Formula  Space group  Theory  Result  expt.
Fe3GaAl  R-3m  DFT-r2SCAN  density 6.43 g/cm³; energy above competing phases 110 meV/atom; cohesive energy 4.16 eV/atom; states at Fermi level 0.47 per eV per atom  -
MgSiO3 (magnesium metasilicate)  P-1  DFT-r2SCAN  density 3.07 g/cm³; energy above competing phases 42 meV/atom; cohesive energy 6.01 eV/atom  MgSiO3 (orthorhombic): density 3.198 g/cm³ (single crystal, 298 K, X-ray density)
HfZr3O  C2/m  DFT-r2SCAN  density 8.21 g/cm³; energy above competing phases 17 meV/atom; cohesive energy 6.46 eV/atom; states at Fermi level 0.51 per eV per atom  -
Sn5SbTe4  I4/m  r2SCAN+rVV10  density 6.60 g/cm³; energy above competing phases 16 meV/atom; cohesive energy 3.23 eV/atom; states at Fermi level 0.36 per eV per atom  -
α-trizinc divanadate  -  r2SCAN+rVV10  density 4.96 g/cm³; energy above competing phases -19 meV/atom; cohesive energy 5.07 eV/atom  density 5000 kg/m³
RbGd2CuS4  Cmcm  DFT-r2SCAN  density 5.13 g/cm³; energy above competing phases -30 meV/atom; cohesive energy 4.95 eV/atom  -
Tm4Mn4Sn7  I4/mmm  DFT-r2SCAN  density 8.63 g/cm³; energy above competing phases -12 meV/atom; states at Fermi level 0.31 per eV per atom  -
LiAlS2 (lithium aluminum disulfide)  Pna21  DFT-r2SCAN  density 2.05 g/cm³; energy above competing phases -90 meV/atom; cohesive energy 4.24 eV/atom  -
YRhGa3Ge  I4mm  DFT-r2SCAN  density 7.14 g/cm³; energy above competing phases 56 meV/atom; cohesive energy 4.31 eV/atom; states at Fermi level 0.25 per eV per atom  -
AlTa4Te8  F-43m  DFT-r2SCAN  density 8.36 g/cm³; energy above competing phases 23 meV/atom; cohesive energy 4.55 eV/atom; states at Fermi level 0.59 per eV per atom  -
Ga2TeS2  Cc  r2SCAN+rVV10  density 4.54 g/cm³; energy above competing phases 63 meV/atom; cohesive energy 3.55 eV/atom  -
RbNaCd3O4  Cm  DFT-r2SCAN  density 5.52 g/cm³; energy above competing phases 7 meV/atom; cohesive energy 3.10 eV/atom  -
CdZnGe2P4  I-4  r2SCAN+rVV10  density 4.43 g/cm³; energy above competing phases 12 meV/atom; cohesive energy 3.38 eV/atom  -
Bi6VO12  R-3  DFT-r2SCAN  density 8.90 g/cm³; energy above competing phases 102 meV/atom; cohesive energy 4.16 eV/atom; states at Fermi level 0.44 per eV per atom  -
Mo5B6  Cmmm  DFT-r2SCAN  density 8.35 g/cm³; energy above competing phases 41 meV/atom; cohesive energy 6.40 eV/atom; states at Fermi level 0.39 per eV per atom  -
Sc4GeS3  Cmmm  DFT-r2SCAN  density 3.90 g/cm³; energy above competing phases 13 meV/atom; cohesive energy 5.45 eV/atom; states at Fermi level 0.35 per eV per atom  -